First-principles data

Ti2N(210) (P42/mnm)/LaRu2(111) (Fd-3m) interface; r2SCAN+rVV10 (remark: the work of separation and contact potential missed their lab checks); contact potential 1.06 eV
Ca2Al2O5 in Ima2, Ca on Al's site, site 4a at 0 0 0.49, in the growth that favours it most; r2SCAN with HSE06 band edges (remark: further charges may be stable); formation energy with Fermi level in mid gap 0.91 eV
CrWMoO6 in P-31c; r2SCAN + spin-orbit coupling; orbital moments (spins along [1 −1 0], W) -0.032 μB
Pt2ZnIn in I4/mmm; DFT-r2SCAN; field gradient Vzz (Pt) 13.3 ×10²¹ V/m²; field gradient's asymmetry (Pt) 0.00
SnSb3(PO4)4 in Pm; DFT-r2SCAN; net moment 0.00 μB per atom
Fe2CoSnC in Cmmm; r2SCAN + spin-orbit coupling; orbital moments (spins along c, Fe) 0.033 μB
HgZnNi2F8 in Cmmm; r2SCAN+U; field gradient's asymmetry (Ni) 0.11
Mg3Ru2IrSn3 in P-62m; DFT-r2SCAN; field gradient Vzz (Ir) 17.9 ×10²¹ V/m²; field gradient's asymmetry (Ir) 0.00; quadrupole coupling size (Ir) 353 MHz; highest NQR line (Ir) 176 MHz
La2RhIrGe4 in Amm2; DFT-r2SCAN; field gradient Vzz (Ir) 3.81 ×10²¹ V/m²; field gradient's asymmetry (Ir) 0.94; quadrupole coupling size (Ir) 75.2 MHz; highest NQR line (Ir) 42.8 MHz
Cd4SiS6 in Cc, hole carriers; r2SCAN + spin-orbit coupling; highest power factor over relaxation time (with a coefficient of at least 100 microvolt per K, 300 K) 11 ×10¹⁰ W/(m K² s)
Rh5IrPd2 in I4/mmm, 193Ir Mössbauer spectrum; DFT-r2SCAN; quadrupole splitting (Ir) -0.61 mm/s; field gradient Vzz (Ir) -3.98 ×10²¹ V/m²; field gradient's asymmetry (Ir) 0.00
C10H11NTe in P-1; r2SCAN+rVV10; mean Bader charge (H) 0.04 e
TiSnO3 in P21/m, vanadium at the titanium position, in the growth that favours it most; r2SCAN+rVV10 with HSE06 band edges (remark: further charges may be stable); formation energy with Fermi level at valence band top (charge +1) -0.88 eV; formation energy with Fermi level at valence band top (charge 0) 0.18 eV
ZnInON in Pmc21, hole carriers; HSE06 + spin-orbit coupling; Seebeck coefficient at 300 K (doping 1e+18 per cm³) 618 μV/K; Seebeck coefficient at 300 K (doping 1e+19 per cm³) 420 μV/K; Seebeck coefficient at 300 K (doping 1e+20 per cm³) 225 μV/K; Seebeck coefficient at 300 K (doping 1e+21 per cm³) 75 μV/K
Sn3W(PO4)6 in R3, at 300 K; DFT-r2SCAN; lattice thermal conductivity (a) 1.5 W/(m K); lattice thermal conductivity (b) 1.5 W/(m K); lattice thermal conductivity (c) 1.2 W/(m K)
LaYO3 (lanthanum yttrium oxide) in Imma; GW (G₀W₀@r2SCAN); computed least direct gap 5.65 eV; computed band gap with spin-orbit coupling 5.65 eV; computed least direct gap with spin-orbit coupling 5.65 eV